TiSnCa<sub>2</sub>O<sub>6</sub> (No. 123) | SevenNet-l3i5 (machine-learned potential) | heat of formation -2.57 eV atom⁻¹
MoReS4, sheet | rSCAN | work function 4.71 eV
Ni<sub>3</sub>Co<sub>3</sub>FeMn (No. 115), under biaxial strain of +1.2% in the (001) plane | DFT (PBEsol) | near-Fermi-level density of states (DOS, window half-width ≈ 0.2 eV) 1.123 states/eV per atom | spin polarisation of the electronic states near the Fermi level -2.54 % | maximum spin magnetic moment on a single atom 2.792 μ_B | strain energy 2.046 meV atom⁻¹ | average of the two in-plane principal stresses (tension taken as positive) 2.656 GPa
Sn<sub>3</sub>ZnMn<sub>2</sub>Sr<sub>2</sub> (No. 107) | SevenNet-0 (machine-learned potential) | min. optical phonon freq. at Γ (imag. as negative) 32.56 cm-1
CrLiAsI (No. 156) | DFT (PBE) | V/N 21.8 Å^3/atom
MnS2 (Fd-3m) | DFT (PBE) | lattice constant a 9.609 Å | calculated density 3.565 g/cm^3 | mean distance to the closest neighbouring atom 2.340 Å [observed: MnS2 (hauerite (pyrite type), Pa-3): density = 3.463 g/cm³ (natural mineral, specific gravity)]
Ga3P2As (P3m1), +0.75% uniaxial strain along [0001] | PET-OMat-S (machine-learned potential) | strain energy 0.531 meV atom⁻¹ | tension-positive uniaxial stress 1.034 GPa
Al<sub>2</sub>Ga<sub>3</sub>In<sub>3</sub>As<sub>8</sub> (No. 156), under biaxial strain of +1.2% in the (0001) plane | DFT (PBE) | strain component in the direction normal to (0001) -0.544 %
In3ScAl2N6 (P31m) | DFT (PBEsol) | directionally averaged hole effective mass (harmonic mean) 0.554 m_0
L10 PtNi | DFT (PBE) | V/N 13.4 Å^3/atom
AlScN<sub>2</sub> (No. 156) | AM05 | computed min. direct gap 3.135 eV
Al<sub>3</sub>AsSb<sub>2</sub> (No. 44), under biaxial strain of +0.8% in the (001) plane | PET-OMat-S (machine-learned potential) (remark: without LO-TO splitting) | highest phonon wavenumber at q = 0 (without LO–TO splitting) 329 cm-1
MgNi<sub>4</sub>Si (No. 187) | DFT (PBE) | calculated density 6.781 g/cm^3 | mean distance to the closest neighbouring atom 2.361 Å | lattice constant a 4.035 Å | lattice constant c 4.987 Å | ⟨d⟩ from the Mg site to its 11 NNs 2.539 Å
ZrHfO<sub>4</sub> (No. 59), shear strain of +4.5% between the [100] and [001] directions | PET-MAD-S 1.6 (machine-learned potential) | strain energy 1.621 meV atom⁻¹ | shear stress component 0.975 GPa
KF (No. 225) | GW (G0W0 from PBE) | computed min. direct gap 9.507 eV [observed: band gap = 10.8 eV (rock salt, mostly low-temperature values)]
Bi<sub>2</sub>TiCd (No. 160) | PET-OMAD-S (machine-learned potential) | V/N 27.8 Å^3/atom
Ru<sub>3</sub>TaO<sub>8</sub> (No. 65) | SCAN | near-Fermi-level density of states (DOS, window half-width ≈ 0.4 eV) 0.568 states/eV per atom
zinc-blende GaBi (F-43m), -1% biaxial strain in the (110) plane | DFT (PBE) | min. optical phonon freq. at Γ (imag. as negative) 170.5 cm-1
CoMoTi<sub>2</sub> (No. 10) | EAM (force field) | min. optical phonon freq. at Γ (imag. as negative) 52.97 cm-1
Al<sub>7</sub>P<sub>3</sub>As<sub>4</sub> (No. 5), biaxially strained by +2% in the (001) plane, cell otherwise fixed | DFT (PBE) | computed min. direct gap 1.744 eV
Cd<sub>2</sub>Cu<sub>3</sub>Co<sub>3</sub>N<sub>2</sub> (No. 115), under biaxial strain of +2.4% in the (001) plane | PET-OMat-S (machine-learned potential) | V/N 12.2 Å^3/atom
Sn<sub>5</sub>Si<sub>3</sub> (No. 156) | MACE-MPA-0 (machine-learned potential) (remark: without LO-TO splitting) | highest phonon wavenumber at q = 0 (without LO–TO splitting) 408 cm-1
RuCo<sub>2</sub>PdGe<sub>2</sub> (No. 187), at 5 GPa | DFT (PBEsol) | net spin moment 0.30 Bohr magnetons per atom
AlGa<sub>5</sub>N<sub>6</sub> (No. 146), biaxially strained by -2.4% in the (0001) plane, cell otherwise fixed | DFT (r2SCAN) | mean distance to the closest neighbouring atom 1.891 Å | minimum first-shell distance around Al 1.857 Å | distance from aluminum to the furthest atom in its first coordination sphere 1.878 Å
hexagonal GeSb<sub>4</sub>Te<sub>7</sub> (No. 164), under biaxial strain of -1.6% in the (0001) plane | HSE06@PBE (remark: doubtful: the step to a band edge, which was taken from another method's bands, may not hold here) | computed VBM–CBM gap 0.38 eV [observed: GeSb4Te7 (amorphous): optical gap = 0.5 eV (film, optical transmission)]
rock-salt LaSb (Fm-3m), +1% biaxial strain in the (001) plane | DFT (PBE) (remark: without LO-TO splitting) | highest phonon wavenumber at q = 0 (without LO–TO splitting) 121 cm-1
BiBr (No. 12) | DFT-LDA | min. optical phonon freq. at Γ (imag. as negative) 25.71 cm-1
VMg<sub>7</sub> (No. 225) | MACE-MPA-0 (machine-learned potential) (remark: not the ground state) | V/N 21.7 Å^3/atom
B<sub>2</sub>NP (No. 187), at 3 GPa | r2SCAN+D3(BJ) | V/N 12.1 Å^3/atom
Ni<sub>6</sub>La<sub>6</sub>P<sub>17</sub> (No. 217) | DFT (PBE) | net spin moment 0.00 Bohr magnetons per atom
TiSc<sub>4</sub>N<sub>4</sub>P (No. 8), under biaxial strain of -3% in the (100) plane | DFT (PBEsol) (remark: doubtful) | strain energy 27.69 meV atom⁻¹
Al<sub>8</sub>As<sub>7</sub>Sb (No. 6), under biaxial strain of +1% in the (001) plane | PET-OMat-S (machine-learned potential) | strain energy 1.829 meV atom⁻¹ | average of the two in-plane principal stresses (tension taken as positive) 1.188 GPa